Computed values

filled skutterudite KFe4Sb12 was studied in PBE, where its lattice parameter a equals 9.231 Å. Experimentally, it has a = 9.199 Å (filled skutterudite).
Within r2SCAN, ordered W0.5Mo0.5S0.5Te1.5 (Imm2, orthorhombic) ((010) in-plane biaxial strain of -1%) is found to have a calculated VBM–CBM gap of 0.5 eV.
LiPt2Sn (P63/mmc) (+1.5% biaxial strain in the (0001) plane) was studied in MACE-MPA-0 (machine-learned potential), where its average volume per atom equals 18 Å3/atom.
TiMn2 (P63/mmc) was studied in WC (remark: doubtful), where its magnetic moment equals 0.0 μB per atom.
monoclinic tungstia (P2_1/c, monoclinic) (uniaxial strain ∥ [010]: +2%, transverse dimensions constant) was studied in PET-MAD-S 1.6 (machine-learned potential), where its energy relative to the unstrained structure equals 1.624 meV/atom and its uniaxial tensile stress (negative in compression) equals 1.645 GPa.
BaAl2TiO6 (I-42m, tetragonal) was studied in MACE-MPA-0+D3(BJ) (machine-learned potential), where its ΔEf equals -2.9 eV atom⁻¹.
NiTi2S2Se2 (Cm) was studied in PBEsol, where its D(E) averaged from about 0.2 eV below to about 0.2 eV above EF equals 0.381 states/eV per atom.
Within Stillinger-Weber (force field), ordered Zn0.5Cd0.5Se (P3m1, trigonal) ((0001) in-plane biaxial strain of +2.4%) is found to have an energy relative to the unstrained structure of 11.14 meV/atom and an average in-plane stress (tensile positive) of 2.920 GPa.
Within PBEsol, ordered Hf0.25Zr0.25Ti0.5Si (Pm, monoclinic) ((010) in-plane biaxial strain of +1%) is found to have a lattice parameter a of 5.172 Å, a b-axis length of 3.666 Å, a c of 6.734 Å, a crystal density of 6.214 g/cc, an average nearest-neighbour interatomic distance of 2.525 Å and a shortest Zr–neighbor distance in the first coordination shell of 2.686 Å.
ordered Ge0.25Si0.75C (Cm, monoclinic) (+1.5% [001]/[010] shear strain) was studied in GFN1-xTB (tight binding), where its energy relative to the unstrained structure equals 1.057 meV/atom and its σ_shear equals 1.954 GPa.
ordered Cd0.75Zn0.25Se0.25Te0.75 (R3m, rhombohedral) (pressurized to 1.5 GPa) was studied in LDA, where its average volume per atom equals 30 Å3/atom.
Within rev-vdW-DF2, manganous bromide (MnBr2) (C2/m, monoclinic) (+4.5% [010]/[001] shear strain) is found to have an average nearest-neighbour interatomic distance of 2.665 Å, a shortest Mn–neighbor distance in the first coordination shell of 2.664 Å and a longest Mn–X distance (X = first-shell neighbor) of 2.685 Å.
Within r2SCAN, ordered Sn0.5Ge0.5 (Imm2, orthorhombic) (uniaxial strain ∥ [010]: +3.6%, transverse dimensions constant) is found to have a D(E) averaged from about 0.2 eV below to about 0.2 eV above EF of 0.071 states/eV per atom, an energy relative to the unstrained structure of 10.63 meV/atom and a uniaxial tensile stress (negative in compression) of 3.306 GPa.
Within PBEsol, Hf2Zr3N5 (C2/m) (+2.4% biaxial strain in the (010) plane, other dimensions held) is found to have an average nearest-neighbour interatomic distance of 2.270 Å, a shortest Hf–neighbor distance in the first coordination shell of 2.254 Å and a longest Hf–X distance (X = first-shell neighbor) of 2.296 Å.
Ta2GeC (Immm) was studied in PBE, where its D(E) averaged from about 0.2 eV below to about 0.2 eV above EF equals 0.287 states/eV per atom and its mean Fermi velocity ⟨vF⟩ equals 4.873 10⁵ m/s.
Within MACE-MPA-0 (machine-learned potential), B6AsSb5 (Cm, monoclinic) is found to have an average volume per atom of 18 Å3/atom.